First-principles data

short-circuited Mo(110)/Hf₀.₅Zr₀.₅O₂(001)/Mo(110) capacitor with a polar Pca2_1 film, 8 cation planes thick, ordered alloy, bcc Mo strained to fit the film, abrupt single-domain model, polarization counted from cubic fluorite, with 1/2 N added for each outermost cation at its top interface, polarized toward the top interface, at the interface that the polarization points away from
functional: r²SCAN+rVV10
remark: not checked against measurements
number of contacts per unit area between film O and electrode Mo atoms: 18.9 per nm²
closest O(film)···Mo(electrode) contact: 2.07 Å
mean separation of film O and electrode Mo atoms in contact across the interface: 2.19 Å
number of contacts per unit area between film Hf and electrode Mo atoms: 12.6 per nm²
closest Hf(film)···Mo(electrode) contact: 2.94 Å
mean separation of film Hf and electrode Mo atoms in contact across the interface: 3.42 Å